Compound & Symmetry & Theory & Remark & Total (electronic + ionic) dielectric constant & measured \\
\hline
ordered Sn0.75Si0.25C & P-43m & PBE & - & 13 & - \\
ordered Si0.5Ge0.5C & Cm & PBEsol & - & 11 & - \\
CaCdSn2O6 & R3 & PBE & - & 12 & - \\
alpha-GaN & - & r2SCAN & - & 10 & static permittivity = 9 (hexagonal, 298 K) \\
Zn4TeSe3 & P-43m & PBEsol & doubtful & 11 & - \\
ordered AgBr0.25Cl0.75 & Pm-3m & PBE & - & 18 & - \\
K2AgAs & Cmcm & PBEsol & doubtful & 12 & - \\
ordered Cs0.75K0.25TlO & P1 & PBEsol & - & 11 & - \\
rock-salt SrTe & Fm-3m & PBEsol & - & 12 & - \\
ordered Mg0.5Zn0.5Al2O4 & F-43m & PBE & - & 9 & - \\
Hf3Si3N8 & R3 & PBEsol & - & 20 & - \\
lithium niobate-type MgTiO3 & - & PBEsol & - & 23 & MgTiO3 (R-3): static permittivity = 16 \\
In3AlGa2N6 & P31m & PBEsol & doubtful & 12 & - \\
ordered BeSe0.75S0.25 & P-43m & PBE & - & 8 & - \\
ordered BaZr0.5Ti0.5O3 & Fm-3m & PBEsol & - & 107 & - \\
ordered AlP0.25Sb0.75 & Cm & PBE & doubtful & 13 & - \\
LiMg4B3N6 & Im-3m & PBEsol & doubtful & 24 & - \\
Na3AgI4 & P-43m & PBE & - & 5 & - \\
CuAg3Br4 & P-43m & PBE & doubtful & 9 & - \\
MgZnCdO3 & Cm & PBEsol & doubtful & 10 & - \\
ilmenite-type LiAsO3 & R-3 & PBE & - & 11 & - \\
ordered SrTi0.5Hf0.5O3 & I4/m & PBEsol & - & 58 & SrTi0.5Hf0.5O3 (alloy): static permittivity = 62.8 (epitaxial film, grown at 750 °C) \\
PbSb2O6 & P-31m & PBE & - & 17 & - \\
ordered Ge0.25Sn0.75O2 & Immm & PBE & doubtful & 15 & - \\